Li5AlCl8 (Cmmm, #65) was studied in HSE06, where its computed direct band gap equals 6.83 eV and its computed E_gap with SO coupling equals 6.77 eV.

KIn2UCl8 (P2/m, #10) was studied in HSE06, where its computed direct band gap equals 1.14 eV.

double perovskite Ba2YSbO6 (Fm-3m, #225) was studied in HSE06, where its computed direct band gap equals 5.73 eV, its computed E_gap with SO coupling equals 5.72 eV and its computed direct band gap with SOC equals 5.72 eV.

CsMoF6 (Immm, #71) was studied in HSE06, where its computed direct band gap equals 2.25 eV.

Al2GeO5 (Cmcm) was studied in HSE06, where its computed direct band gap equals 6.02 eV and its computed E_gap with SO coupling equals 6.02 eV.

YCuO3 (Pbcm, #57) was studied in HSE06, where its computed direct band gap equals 2.86 eV and its computed E_gap with SO coupling equals 2.53 eV.

Within HSE06, TlBaClF4 (C2/m, #12) is found to have a computed direct band gap of 4.50 eV, a computed E_gap with SO coupling of 4.51 eV and a computed direct band gap with SOC of 4.51 eV.

RbIr2F11 (Ibam, #72) was studied in r2SCAN, where its computed direct band gap equals 0.35 eV and its computed E_gap with SO coupling equals 0.18 eV.

VPO4·2H2O (P21/c, #14) was studied in HSE06, where its computed direct band gap equals 3.11 eV.

Cu2GeO3 (Cc, #9) was studied in HSE06, where its computed direct band gap equals 1.71 eV and its computed E_gap with SO coupling equals 1.53 eV.

Within HSE06, BaH6F8 (P-62c, #190) is found to have a computed direct band gap of 10.13 eV and a computed E_gap with SO coupling of 10.11 eV.

Within HSE06, Cs2KSr2Cl7 (I4/mmm, #139) is found to have a computed direct band gap of 6.22 eV and a computed E_gap with SO coupling of 6.08 eV.

Within r2SCAN+rVV10, KTlBeBr4 (P21/m, #11) is found to have a computed direct band gap of 4.78 eV and a computed E_gap with SO coupling of 4.16 eV.

FrK2TaTe4 (I-42m, #121) was studied in HSE06, where its computed direct band gap equals 1.91 eV, its computed E_gap with SO coupling equals 1.79 eV and its computed direct band gap with SOC equals 1.79 eV.

Ca4HgCl8 (C2/m, #12) was studied in HSE06, where its computed direct band gap equals 4.50 eV, its computed E_gap with SO coupling equals 4.41 eV and its computed direct band gap with SOC equals 4.41 eV.

Within r2SCAN+rVV10, C14H14Cl2CoN4 (P21, #4) is found to have a computed direct band gap of 2.08 eV.

Within HSE06, PmZnSbO (P4/nmm, #129) (remark: 4f levels left out) is found to have a computed direct band gap of 0.90 eV, a computed E_gap with SO coupling of 0.67 eV and a computed direct band gap with SOC of 0.69 eV.

ordered K0.5Na0.5TlBr4 (I-4, #82) was studied in HSE06, where its computed direct band gap equals 2.52 eV, its computed E_gap with SO coupling equals 2.41 eV and its computed direct band gap with SOC equals 2.41 eV.

Cu2Mo(NH3)4(CN)8 (Fdd2, #43) was studied in HSE06, where its computed direct band gap equals 2.97 eV.

RaFeOsO6 (P312) was studied in HSE06, where its computed direct band gap equals 1.31 eV.

Within HSE06, K2TlNpCl6 (P21/c, #14) is found to have a computed direct band gap of 3.73 eV.

Within HSE06, Rb4Ca3H10 (I4/mmm, #139) is found to have a computed direct band gap of 4.30 eV and a computed E_gap with SO coupling of 4.30 eV.

C16H17AlBrNS (P-1) was studied in HSE06, where its computed direct band gap equals 3.49 eV and its computed E_gap with SO coupling equals 3.44 eV.

Within HSE06, C36H22F10 (P-1) is found to have a computed direct band gap of 2.00 eV and a computed E_gap with SO coupling of 2.00 eV.